crystal	space group	system	functional	remark	result	expt.
TaVGa2	Amm2	+1.6% biaxial strain in the (001) plane	rev-vdW-DF2	-	electronic DOS in a window of about ±0.2 eV centered on the Fermi energy 0.375 states/eV per atom; average v_F 3.213 10⁵ m/s; E_strained − E_unstrained 6.204 meV/atom; mean in-plane normal stress in the tension-positive convention 3.996 GPa	-
tetragonal Zn2STe	I-42d	-	HSE	-	atomic volume 24 Å³/atom	-
monoclinic SnSi6C	Pm	biaxial ε_∥ = -0.75%, (100) plane	GGA-PBEsol	doubtful	wavenumber of the lowest-lying optical phonon at the Brillouin zone centre (negative if imaginary) 41.93 cm⁻¹	-
rhombohedral Zn7S4Te3	R3m	-	PET-OMat-S (machine-learned potential)	-	second-order elastic constant C44 22.61 GPa; Voigt-Reuss-Hill Poisson ratio ν_VRH 0.289; v_L (polycrystal) 4.287 km s⁻¹; speed of sound (shear waves, polycrystal) 2.336 km s⁻¹; Debye characteristic temperature from elastic data 268.9 K	-
monoclinic Cu2SiTe3	Cm	-	BEEF-vdW	-	electronic DOS in a window of about ±0.4 eV centered on the Fermi energy 0.218 states/eV per atom	-
trigonal zinc selenide (ZnSe)	P3m1	biaxial ε_∥ = +2%, (0001) plane	HSE	-	calculated minimum direct band gap 2.247 eV	unstrained ZnSe (cubic, F-43m): band gap = 2.8 eV
orthorhombic NbMo2Al9	Fmmm	-	PET-OMat-S (machine-learned potential)	doubtful: the cell and its end members may not have kept one structure	energy relative to the composition-weighted average of NbAl3 and MoAl3 in their I4/mmm forms -7.500 meV/atom	-
monoclinic KAlSe2O8	C2/m	-	rMS-RPBEl	-	electron effective mass 0.66 m₀	-
La2CuBiS5	Ima2	-	r²SCAN	-	electron effective mass 0.62 m₀	-
monoclinic Ca2HfVSb4	P2/m	-	r²SCAN	-	atomic volume 27 Å³/atom	-
cubic W2GeSi	Fm-3m	-	LDA	-	formation energy per atom 0.2 eV/atom	-
orthorhombic SnPbGe4	Imm2	strained +6.75% in shear between [010] and [100]	LDA	-	electronic DOS in a window of about ±0.2 eV centered on the Fermi energy 0.174 states/eV per atom; E_strained − E_unstrained 7.283 meV/atom; shearing stress 1.262 GPa	-
hexagonal ScHf2B6	P6/mmm	-	r²SCAN	-	calculated band-gap energy 0.0 eV	-
rhombohedral WGa2	R-3m	-	r²SCAN	without LO-TO splitting	ω_max(Γ) 331 cm⁻¹	-
CuVO3	Cm	-	r²SCAN	-	atomic volume 15 Å³/atom	-
hexagonal Ba2PdAuP2	P-6m2	at 2 gigapascals	r²SCAN	without LO-TO splitting	ω_max(Γ) 261 cm⁻¹	-
CsAuCdSe2	Cmme	+1.5% biaxial strain in the (001) plane	HSE	-	calculated minimum direct band gap 3.143 eV	-
CuPb2As3	Cc	-	PET-MAD-S 1.6 (machine-learned potential)	-	wavenumber of the lowest-lying optical phonon at the Brillouin zone centre (negative if imaginary) 37.14 cm⁻¹	-
LaInTe2	R3m	-	r²SCAN	-	density 5.532 g/cm³; mean distance to the closest neighbouring atom 3.282 Å; average distance between La and its 6 nearest neighbours 3.244 Å	-
Hf2GaO	P63/mmc	-	GGA-PBEsol	without LO-TO splitting	ω_max(Γ) 463 cm⁻¹	-
cubic Pt4TiGa3Ge4	P-43m	-	MACE-MPA-0 (machine-learned potential)	-	wavenumber of the lowest-lying optical phonon at the Brillouin zone centre (negative if imaginary) 66.10 cm⁻¹	-
scheelite-type barium tungstate	I41/a	at 1.5 gigapascals	GGA-PBEsol	-	static relative permittivity 9	BaWO4 (I41/a) at ambient pressure: static permittivity = 8 (ceramic, microwave frequency)
hexagonal Mg3Sc3Rh2	P-62m	-	optB88-vdW	-	formation energy per atom -0.5 eV/atom	-
Mo2AlC MAX phase	P63/mmc	-	TM	-	electronic DOS in a window of about ±0.2 eV centered on the Fermi energy 0.493 states/eV per atom	-